DFT results

According to HSE06 on r2SCAN geometries, the threading screw dislocation (TSD) in hexagonal gallium(III) nitride in P6_3mc, No. 186 (Burgers vector [0001], line along [0001], lowest core structure found, dipole array with cores 18 Å apart) (remark: this method missed its lab check) has a topmost filled level measured from the top of the bulk valence band, at a bulk gap of 3.21 eV of 1.11 eV and an E_LUMO − E_VBM(bulk) (bulk Eg = 3.21 eV) of 3.06 eV.
At the dielectric-dependent r2SCAN hybrid on r2SCAN geometries level, the Frank partial of vacancy type in BP in F-43m (Burgers vector 1/3⟨111⟩, line along ⟨110⟩, fault plane (111), lowest core structure found, dipole array with cores 13 Å apart) (remark: the same calculation in HSE06 missed its lab check) shows a HOMO position above bulk Ev, both cores considered, bulk bandgap 2.0 eV of 0.35 eV and a LUMO energy above the bulk valence-band edge, both cores considered, with a bulk bandgap of 2.0 eV of 1.52 eV.
At the HSE06 on r2SCAN geometries level, the interstitial Frank partial in cubic gallium(III) arsenide in F-43m, No. 216 (Burgers vector 1/3⟨111⟩, line along ⟨110⟩, fault plane (111), core structure: 5/7 ring, with every atom fourfold, dipole array with cores 20 Å apart) (remark: this method missed its lab check; the cell has little or no gap, so it may not be converged; bands overlap or are partly filled) shows a HOMO position above bulk Ev, both cores considered, bulk bandgap 1.36 eV of 0.67 eV and a LUMO energy above the bulk valence-band edge, both cores considered, with a bulk bandgap of 1.36 eV of 0.67 eV.
According to dielectric-dependent r2SCAN hybrid on r2SCAN geometries, the perfect dislocation of pure screw character in cubic cadmium telluride in F-43m, No. 216 (Burgers vector 1/2⟨110⟩, line along ⟨110⟩, core structure: shuffle set, in the middle of a six-membered ring, dipole array with cores 23 Å apart) (remark: the same calculation in HSE06 missed its lab check) has a topmost filled level measured from the top of the bulk valence band, at a bulk gap of 1.82 eV of 0.13 eV and an E_LUMO − E_VBM(bulk) (bulk Eg = 1.82 eV) of 1.70 eV.
According to dielectric-dependent r2SCAN hybrid on r2SCAN geometries, the Frank partial of vacancy type in C in Fd-3m (Burgers vector 1/3⟨111⟩, line along ⟨110⟩, fault plane (111), core structure: 5/7 ring, with every atom fourfold, dipole array with cores 11 Å apart) (remark: the same calculation in HSE06 missed its lab check) has a topmost filled level measured from the top of the bulk valence band, at a bulk gap of 5.59 eV of 0.14 eV and an E_LUMO − E_VBM(bulk) (bulk Eg = 5.59 eV) of 4.98 eV.
At the r2SCAN level, the 60° perfect dislocation in cubic germanium in Fd-3m, No. 227 (Burgers vector 1/2⟨110⟩, line along ⟨110⟩, glide plane (111), core structure: glide set, with a 5/7 ring and its core atoms paired along the line, dipole array with cores 20 Å apart) (remark: the same calculation in HSE06 missed its lab check; the cell has little or no gap, so it may not be converged) shows a topmost filled level measured from the top of the bulk valence band, at a bulk gap of 0.34 eV of 0.04 eV and an E_LUMO − E_VBM(bulk) (bulk Eg = 0.34 eV) of 0.11 eV.
At the HSE06 on r2SCAN geometries level, the threading edge dislocation (TED) in hexagonal indium(III) nitride in P6_3mc, No. 186 (Burgers vector 1/3⟨11-20⟩, line along [0001], glide plane (1-100), core structure: 5/7 ring, dipole array with cores 19 Å apart) (remark: this method missed its lab check; the cell has little or no gap, so it may not be converged; an electronic state is unsure; bands overlap or are partly filled) shows a topmost filled level measured from the top of the bulk valence band, at a bulk gap of 0.68 eV of 0.84 eV and an E_LUMO − E_VBM(bulk) (bulk Eg = 0.68 eV) of 1.06 eV.
According to dielectric-dependent r2SCAN hybrid on r2SCAN geometries, the negative Frank partial dislocation in cubic aluminium phosphide in F-43m, No. 216 (Burgers vector 1/3⟨111⟩, line along ⟨110⟩, fault plane (111), lowest core structure found, dipole array with cores 19 Å apart) (remark: the same calculation in HSE06 missed its lab check) has a HOMO position above bulk Ev, both cores considered, bulk bandgap 2.58 eV of 1.23 eV and a LUMO energy above the bulk valence-band edge, both cores considered, with a bulk bandgap of 2.58 eV of 2.07 eV.
According to HSE06 on r2SCAN geometries, the perfect dislocation of pure screw character in cubic aluminum arsenide in F-43m, No. 216 (Burgers vector 1/2⟨110⟩, line along ⟨110⟩, core structure: shuffle set, in the middle of a six-membered ring, dipole array with cores 20 Å apart) (remark: this method missed its lab check) has a topmost filled level measured from the top of the bulk valence band, at a bulk gap of 2.09 eV of 0.25 eV and an E_LUMO − E_VBM(bulk) (bulk Eg = 2.09 eV) of 1.95 eV.
At the r2SCAN level, the perfect dislocation of pure screw character in cubic silicon in Fd-3m, No. 227 (Burgers vector 1/2⟨110⟩, line along ⟨110⟩, core structure: shuffle set, in the middle of a six-membered ring, dipole array with cores 19 Å apart) (remark: the same calculation in HSE06 missed its lab check) shows a topmost filled level measured from the top of the bulk valence band, at a bulk gap of 0.77 eV of 0.24 eV and an E_LUMO − E_VBM(bulk) (bulk Eg = 0.77 eV) of 0.45 eV.
At the HSE06 on r2SCAN geometries level, the Frank partial of vacancy type in GaSb in F-43m (Burgers vector 1/3⟨111⟩, line along ⟨110⟩, fault plane (111), lowest core structure found, dipole array with cores 18 Å apart) (remark: this method missed its lab check) shows a HOMO position above bulk Ev, both cores considered, bulk bandgap 0.78 eV of 0.06 eV and a LUMO energy above the bulk valence-band edge, both cores considered, with a bulk bandgap of 0.78 eV of 0.66 eV.
According to r2SCAN, the 60° perfect dislocation in cubic indium(III) phosphide in F-43m, No. 216 (Burgers vector 1/2⟨110⟩, line along ⟨110⟩, glide plane (111), core structure: glide set, with a 5/7 ring and a single period, dipole array with cores 20 Å apart) (remark: the same calculation in HSE06 missed its lab check) has a HOMO position above bulk Ev, both cores considered, bulk bandgap 1.03 eV of 0.22 eV and a LUMO energy above the bulk valence-band edge, both cores considered, with a bulk bandgap of 1.03 eV of 0.89 eV.
According to r2SCAN, the negative Frank partial dislocation in cubic boron arsenide in F-43m, No. 216 (Burgers vector 1/3⟨111⟩, line along ⟨110⟩, fault plane (111), core structure: 5/7 ring, with every atom fourfold, dipole array with cores 14 Å apart) (remark: the same calculation in HSE06 missed its lab check; the cell has little or no gap, so it may not be converged) has a HOMO position above bulk Ev, both cores considered, bulk bandgap 1.4 eV of 0.25 eV and a LUMO energy above the bulk valence-band edge, both cores considered, with a bulk bandgap of 1.4 eV of 0.32 eV.
At the dielectric-dependent r2SCAN hybrid on r2SCAN geometries level, the interstitial Frank partial in cubic zinc telluride in F-43m, No. 216 (Burgers vector 1/3⟨111⟩, line along ⟨110⟩, fault plane (111), lowest core structure found, dipole array with cores 22 Å apart) (remark: the same calculation in HSE06 missed its lab check) shows a HOMO position above bulk Ev, both cores considered, bulk bandgap 2.5 eV of 0.47 eV and a LUMO energy above the bulk valence-band edge, both cores considered, with a bulk bandgap of 2.5 eV of 1.95 eV.
According to r2SCAN, the 30° Shockley partial dislocation in cubic zinc sulphide in F-43m, No. 216 (Burgers vector 1/6⟨112⟩, line along ⟨110⟩, glide plane (111), core structure: glide set, unreconstructed, dipole array with cores 18 Å apart) (remark: the same calculation in HSE06 missed its lab check) has a HOMO position above bulk Ev, both cores considered, bulk bandgap 2.71 eV of 0.99 eV and a LUMO energy above the bulk valence-band edge, both cores considered, with a bulk bandgap of 2.71 eV of 2.47 eV.
At the dielectric-dependent r2SCAN hybrid on r2SCAN geometries level, the threading edge dislocation (TED) in hexagonal aluminum nitride in P6_3mc, No. 186 (Burgers vector 1/3⟨11-20⟩, line along [0001], glide plane (1-100), lowest core structure found, dipole array with cores 16 Å apart) (remark: the same calculation in HSE06 missed its lab check) shows a HOMO position above bulk Ev, both cores considered, bulk bandgap 6.64 eV of 0.53 eV and a LUMO energy above the bulk valence-band edge, both cores considered, with a bulk bandgap of 6.64 eV of 5.49 eV.